r2SCAN + harmonic transition-state theory predicts that an N(Si)2 dangling-bond defect near the interfaces of Si₃N₄ with the polar faces of Al₀.₂₅Ga₀.₇₅N (4.8 Å into the amorphous Si3N4 from interface 2, the N face, (000-1), of Al0.25Ga0.75N against Si3N4, total charge 0, reaction: N• + H2 → N-H + H) (remark: one path at one site in one model; only H's modes are counted; no tunnelling; not checked against measurements) has a KIE (k_H/k_D) of the reverse reaction at 125 °C of 2.0 and a KIE (k_H/k_D) of the reverse reaction at 400 °C of 1.7.

r2SCAN + harmonic transition-state theory predicts that an O vacancy near the interface of amorphous Al2O3 on ZnO(11-20) (2.3 Å into the ZnO from interface 1, total charge +1, reaction: H in the O vacancy → the vacancy + H on a nearby anion) (remark: one path at one site in one model; the products have a lower arrangement; only H's modes are counted; no tunnelling; not checked against measurements) has a KIE (k_H/k_D) of the reverse reaction at 125 °C of 4.5 and a KIE (k_H/k_D) of the reverse reaction at 400 °C of 2.5.

r2SCAN + harmonic transition-state theory predicts that a regular Al-O bond near the interface of amorphous Al2O3 on amorphous InGaZn4O7 (0.9 Å into the amorphous Al2O3 from interface 1, total charge 0, reaction: Al-O + H2 → Al-H + H-O) (remark: one path at one site in one model; only H's modes are counted, with one too many at the saddle; no tunnelling; not checked against measurements) has a KIE (k_H/k_D) of the reverse reaction at 125 °C of 2.2 and a KIE (k_H/k_D) of the reverse reaction at 400 °C of 1.6.

r2SCAN + harmonic transition-state theory gives a threefold-coordinated In atom (two P neighbors, one O neighbor, one dangling bond) near the Al₂O₃/In-terminated InP(001) interface (0.5 Å into the InP from interface 1, the upper cation-terminated (001) face of InP against Al2O3, total charge +1, reaction: In-H + H in a bond of the channel → bare In + H2) (remark: one path at one site in one model; the bonds that change differ from those named; an end point may not be fully relaxed; only H's modes are counted; no tunnelling; not checked against measurements) a KIE (k_H/k_D) of the reverse reaction at 125 °C of 4.1 and a KIE (k_H/k_D) of the reverse reaction at 400 °C of 2.8.

r2SCAN + harmonic transition-state theory gives regular Si-O bond near the a-HfO₂/a-SiO₂ interface (1.3 Å into the amorphous SiO2 from interface 1, total charge 0, reaction: Si-O + H2 → Si-H + H-O) (remark: one path at one site in one model; the products have a lower arrangement; only H's modes are counted; no tunnelling; not checked against measurements) a KIE (k_H/k_D) of the reverse reaction at 125 °C of 3.3 and a KIE (k_H/k_D) of the reverse reaction at 400 °C of 2.1.

r2SCAN + harmonic transition-state theory predicts that a-HfO₂/a-InGaZn₄O₇ interface with a nearby oxygen vacancy (6.7 Å into the amorphous InGaZn4O7 from interface 1, total charge +1, reaction: H in the O vacancy → the vacancy + H on a nearby anion) (remark: one path at one site in one model; the products have a lower arrangement; only H's modes are counted; no tunnelling; not checked against measurements) has a KIE (k_H/k_D) of the reverse reaction at 125 °C of 4.5 and a KIE (k_H/k_D) of the reverse reaction at 400 °C of 2.5.

r2SCAN + harmonic transition-state theory predicts that a twofold-coordinated N with a dangling bond (bonded to two Si) near the Si₃N₄/Si(001) interface (3.0 Å into the amorphous Si3N4 from interface 1, total charge 0, reaction: N• + H2 → N-H + H) (remark: one path at one site in one model; the released atom ends up bonded, not free; an end point may not be fully relaxed; only H's modes are counted; no tunnelling; not checked against measurements) has a KIE (k_H/k_D) of the reverse reaction at 125 °C of 4.3 and a KIE (k_H/k_D) of the reverse reaction at 400 °C of 2.4.

r2SCAN + harmonic transition-state theory predicts that a near-interface C dangling bond backed by three Si, Al₂O₃ on 4H-SiC(0001) (0.9 Å into the 4H-SiC from interface 2, the C face, (000-1), of 4H-SiC against Al2O3, total charge 0, reaction: C• + H2 → C-H + H) (remark: one path at one site in one model; the released atom ends up bonded, not free; the products have a lower arrangement; only H's modes are counted; no tunnelling; the same calculation in HSE06 missed its lab check) has a KIE (k_H/k_D) of the reverse reaction at 125 °C of 2.4 and a KIE (k_H/k_D) of the reverse reaction at 400 °C of 1.8.

r2SCAN + harmonic transition-state theory predicts that three-coordinated Si defect (2 × Si, 1 × O neighbors) near the interface of Si(001) with a SiO₂/HfO₂ stack, SiO₂ next to the Si (0.6 Å into the Si from interface 1, the upper (001) face of Si against SiO2, total charge +1, reaction: Si-H + H in a bond of the channel → bare Si + H2) (remark: one path at one site in one model; only H's modes are counted; no tunnelling; the same calculation in HSE06 missed its lab check) has a KIE (k_H/k_D) of the reverse reaction at 125 °C of 2.2 and a KIE (k_H/k_D) of the reverse reaction at 400 °C of 2.1.

r2SCAN + harmonic transition-state theory gives a near-interface Si dangling bond with three Si back-bonds at Al₂O₃/Si(001) (0.9 Å into the Si from interface 1, the upper (001) face of Si against Al2O3, total charge 0, reaction: Si• + H2O → Si-OH + H) (remark: one path at one site in one model; the bonds that change differ from those named; the released atom ends up bonded, not free; only H's modes are counted; no tunnelling; not checked against measurements) a KIE (k_H/k_D) of the reverse reaction at 125 °C of 2.7 and a KIE (k_H/k_D) of the reverse reaction at 400 °C of 1.9.

r2SCAN + harmonic transition-state theory predicts that a missing oxygen atom near the interface of o-Hf₀.₅Zr₀.₅O₂(100) on a-SiO₂ (0.3 Å into the orthorhombic Hf0.5Zr0.5O2 from interface 1, total charge 0, reaction: the O vacancy + H2 → 2 H on its cations) (remark: one path at one site in one model; the bonds that change differ from those named; only H's modes are counted; no tunnelling; not checked against measurements) has a KIE (k_H/k_D) of the reverse reaction at 125 °C of 2.4 and a KIE (k_H/k_D) of the reverse reaction at 400 °C of 1.8.

r2SCAN + harmonic transition-state theory predicts that a Si dangling bond (backed by three Si, a model of the Pb1 centre) near the interface of Si4O5N2 on Si(001) (1.0 Å into the Si from interface 2, total charge +1, reaction: Si-H + H in a bond of the channel → bare Si + H2) (remark: one path at one site in one model; the H2 is bound to the site; only H's modes are counted; no tunnelling; the same calculation in HSE06 missed its lab check) has a KIE (k_H/k_D) of the reverse reaction at 125 °C of 2.4 and a KIE (k_H/k_D) of the reverse reaction at 400 °C of 2.0.

r2SCAN + harmonic transition-state theory gives a-SiO₂/a-InGaZnO₄ interface with a nearby oxygen vacancy (1.3 Å into the amorphous SiO2 from interface 2, total charge +1, reaction: among the atoms of Si-H-Si, a step that breaks In-O, Zn-O, Zn-O, O-Si and Si-H and forms In-O, Zn-O, Si-Si and O-H) (remark: one path at one site in one model; a more direct path may be much lower; the products have a lower arrangement; only H's modes are counted; no tunnelling; not checked against measurements) a KIE (k_H/k_D) of the reverse reaction at 125 °C of 3.0 and a KIE (k_H/k_D) of the reverse reaction at 400 °C of 2.0.

r2SCAN + harmonic transition-state theory predicts that a Si₂Ge-back-bonded Ge dangling bond near the interface of SiO₂ with strain-free Si₀.₅Ge₀.₅(001) (0.9 Å into the Si0.5Ge0.5 from interface 1, total charge 0, reaction: Ge• + HF → Ge-F + H) (remark: one path at one site in one model; the released atom ends up bonded, not free; the products have a lower arrangement; only H's modes are counted; no tunnelling; not checked against measurements) has a KIE (k_H/k_D) of the reverse reaction at 125 °C of 2.5 and a KIE (k_H/k_D) of the reverse reaction at 400 °C of 1.8.

r2SCAN + harmonic transition-state theory gives a-Al₂O₃/a-SiO₂ interface with a nearby oxygen vacancy (1.2 Å into the amorphous Al2O3 from interface 1, total charge +2, reaction: H in the O vacancy + H on a nearby anion → the vacancy + H2) (remark: one path at one site in one model; an end point may not be fully relaxed; more than one step, with one saddle converged; only H's modes are counted, with one too many at the saddle; no tunnelling; not checked against measurements) a KIE (k_H/k_D) of the reverse reaction at 125 °C of 1.1 and a KIE (k_H/k_D) of the reverse reaction at 400 °C of 1.1.

r2SCAN + harmonic transition-state theory gives an O vacancy near the interface of amorphous HfO2 on amorphous In2O3 (2.6 Å into the amorphous In2O3 from interface 2, total charge 0, reaction: the O vacancy + H2 → 2 H on its cations) (remark: one path at one site in one model; may include a change elsewhere in the stack; only H's modes are counted; no tunnelling; not checked against measurements) a KIE (k_H/k_D) of the reverse reaction at 125 °C of 2.0 and a KIE (k_H/k_D) of the reverse reaction at 400 °C of 1.6.

r2SCAN + harmonic transition-state theory gives a near-interface Si dangling bond with three Si back-bonds at HfO₂/Si(001) (0.7 Å into the Si from interface 2, the lower (001) face of Si against HfO2, total charge +1, reaction: Si-H → bare Si + H in a nearby bond) (remark: one path at one site in one model; the atom ends bonded to another, not bare; the products have a lower arrangement; a carrier stays in the bands, so the reacting atoms have another charge; only H's modes are counted; no tunnelling; the same calculation in HSE06 missed its lab check) a KIE (k_H/k_D) of the reverse reaction at 125 °C of 1.8 and a KIE (k_H/k_D) of the reverse reaction at 400 °C of 1.6.

r2SCAN + harmonic transition-state theory gives a-HfO₂/a-InGa₃Zn₂O₈ interface with a nearby oxygen vacancy (0.7 Å into the amorphous InGa3Zn2O8 from interface 1, total charge 0, reaction: the O vacancy + H2 → 2 H on its cations) (remark: one path at one site in one model; an end point may not be fully relaxed; more than one step, with one saddle converged; the products have a lower arrangement; only H's modes are counted; no tunnelling; not checked against measurements) a KIE (k_H/k_D) of the reverse reaction at 125 °C of 2.8 and a KIE (k_H/k_D) of the reverse reaction at 400 °C of 1.9.

r2SCAN + harmonic transition-state theory predicts that a regular As-As bond near the Al₂O₃/As-terminated In₀.₅Ga₀.₅As(001) interface (1.2 Å into the In0.5Ga0.5As from interface 1, the upper As-terminated (001) face of In0.5Ga0.5As against Al2O3, total charge +1, reaction: among the atoms of As-H-As, a step that breaks As-As and As-H and forms As-As, O-H and Al-O) (remark: one path at one site in one model; a more direct path may be much lower; more than one step, with one saddle converged; the products have a lower arrangement; only H's modes are counted; no tunnelling; not checked against measurements) has a KIE (k_H/k_D) of the reverse reaction at 125 °C of 4.4 and a KIE (k_H/k_D) of the reverse reaction at 400 °C of 2.5.

r2SCAN + harmonic transition-state theory predicts that an N dangling bond (backed by three Ga) near the interface of Si3N4 on the polar faces of GaN (0.8 Å into the GaN from interface 2, the N face, (000-1), of GaN against Si3N4, total charge 0, reaction: N-H + H′2 → N-H′ + HH′) (remark: one path at one site in one model; an end point may not be fully relaxed; more than one step, with one saddle converged; only H's modes are counted; no tunnelling; not checked against measurements) has a KIE (k_H/k_D) of the reverse reaction at 125 °C of 3.9 and a KIE (k_H/k_D) of the reverse reaction at 400 °C of 2.4.

r2SCAN + harmonic transition-state theory predicts that a-Al₂O₃/a-In₃GaZn₂O₈ interface with a nearby oxygen vacancy (2.6 Å into the amorphous In3GaZn2O8 from interface 1, total charge +1, reaction: H in the O vacancy → the vacancy + H on a nearby anion) (remark: one path at one site in one model; an end point may not be fully relaxed; may include a change elsewhere in the stack; more than one step, with one saddle converged; the path dips below its end; the products have a lower arrangement; only H's modes are counted; no tunnelling; not checked against measurements) has a KIE (k_H/k_D) of the reverse reaction at 125 °C of 5.1 and a KIE (k_H/k_D) of the reverse reaction at 400 °C of 2.7.

r2SCAN + harmonic transition-state theory predicts that a near-interface Ga dangling bond backed by three N, Al₂O₃ on Al₀.₂₅Ga₀.₇₅N(0001) (0.9 Å into the Al0.25Ga0.75N from interface 1, the Ga face, (0001), of Al0.25Ga0.75N against Al2O3, total charge 0, reaction: Ga-H + H2O → Ga-OH + H2) (remark: one path at one site in one model; the products have a lower arrangement; only H's modes are counted; no tunnelling; not checked against measurements) has a KIE (k_H/k_D) of the reverse reaction at 125 °C of 2.9 and a KIE (k_H/k_D) of the reverse reaction at 400 °C of 2.3.

r2SCAN + harmonic transition-state theory gives a-Y₂O₃/a-SiO₂ interface with a nearby oxygen vacancy (0.7 Å into the amorphous Y2O3 from interface 1, total charge +1, reaction: H in the O vacancy → the vacancy + H on a nearby anion) (remark: one path at one site in one model; the products have a lower arrangement; only H's modes are counted; no tunnelling; not checked against measurements) a KIE (k_H/k_D) of the reverse reaction at 125 °C of 3.9 and a KIE (k_H/k_D) of the reverse reaction at 400 °C of 2.4.

r2SCAN + harmonic transition-state theory predicts that a threefold-coordinated C atom (Si_3≡C•) near the interface of SiO₂ on polar 4H-SiC faces (0.8 Å into the 4H-SiC from interface 2, the C face, (000-1), of 4H-SiC against SiO2, total charge +1, reaction: C-H → bare C + H in a nearby bond) (remark: one path at one site in one model; only H's modes are counted; no tunnelling; the same calculation in HSE06 missed its lab check) has a KIE (k_H/k_D) of the reverse reaction at 125 °C of 3.0 and a KIE (k_H/k_D) of the reverse reaction at 400 °C of 2.0.